## BeO (space group P63/m, hexagonal), neutral hydrogen in an interstitial position (H_i), 36-atom host supercell, Be-rich regime
HSE results
formation energy: 2.57 eV

## ZrPbSc2O6 (space group R3, rhombohedral), neutral missing scandium atom (VSc) (site 2 of 2), vs. pure elements, 70 atoms/cell
HSE results
formation energy: 10.59 eV

## Si9C (space group I-4, tetragonal), neutral hydrogen in an interstitial position (H_i), 30-atom host supercell, Si-rich regime
LDA results
remark: doubtful: it includes the strain energy of another functional's geometry
formation energy: 1.21 eV

## In2NP (space group P3m1, trigonal), neutral hydrogen in an interstitial position (H_i), vs. pure elements, 36 atoms/cell
OFR2 results
remark: doubtful: it includes the strain energy of another functional's geometry
formation energy: -0.27 eV

## SnLaMg (space group P31m, trigonal), neutral missing lanthanum atom (VLa), vs. pure elements, 27 atoms/cell
SevenNet-0 (machine-learned potential) results
formation energy: 2.12 eV

## ordered Hg0.75Zn0.25Se (space group I-42m, tetragonal), neutral missing selenium atom (VSe), vs. pure elements, 32 atoms/cell
PET-MAD-S 1.6+D3(BJ) (machine-learned potential) results
formation energy: 1.83 eV

## In2S (space group R-3m, rhombohedral), neutral missing sulfur atom (VS), 24-atom host supercell, In-rich regime
vdW-DF3-opt1 results
remark: doubtful: it includes the strain energy of another functional's geometry
formation energy: 0.49 eV

## SnCs2Cl6 (space group P-3m1, trigonal), neutral interstitial tin (Sn_i), vs. pure elements, 27 atoms/cell
HSE results
formation energy: 0.09 eV

## ordered Sn0.25Ge0.3125Si0.4375 (space group P3m1, trigonal), neutral missing silicon atom (VSi) (site 2 of 7), vs. pure elements, 48 atoms/cell
TM results
remark: doubtful: it includes the strain energy of another functional's geometry
formation energy: 0.93 eV

## ordered Ga0.5Al2.5N2P (space group P3m1, trigonal), neutral missing nitrogen atom (VN) (site 1 of 4), vs. pure elements, 36 atoms/cell
r²SCAN results
formation energy: 5.57 eV

## Al7Ni4Co3 (space group Pm, monoclinic), neutral missing aluminum atom (VAl) (site 1 of 7), vs. pure elements, 28 atoms/cell
MS-B86bl results
remark: doubtful: it includes the strain energy of another functional's geometry
formation energy: 3.04 eV

## layered RhLiO2, neutral missing rhodium atom (VRh), vs. pure elements, 28 atoms/cell
r²SCAN results
formation energy: 1.38 eV

## Ti2Nb3Ta2C7 (space group Cm), neutral Ta-on-Ti antisite (site 2 of 2), 42-atom cell, from the pure elements
MS-B86bl results
remark: doubtful: it includes the strain energy of another functional's geometry
formation energy: 0.74 eV

## AlIn2N2As (space group Imm2, orthorhombic), neutral fluorine in an interstitial position (F_i), vs. pure elements, 30 atoms/cell
r2SCAN+SOC results
remark: doubtful: it includes the strain energy of another functional's geometry
formation energy: -2.61 eV

## Ba2Pt5Cu5 (space group Pmmm), neutral Cu vacancy (next to 4 Cu and 4 Pt), 24-atom cell, from the pure elements
PET-OMat-S (machine-learned potential) results
formation energy: 1.25 eV

## InPd5 (space group R32, rhombohedral), neutral missing palladium atom (VPd) (next to 3 In and 9 Pd), 24-atom host supercell, Pd-rich regime
HSE results
remark: doubtful: it includes the strain energy of another functional's geometry
formation energy: 1.08 eV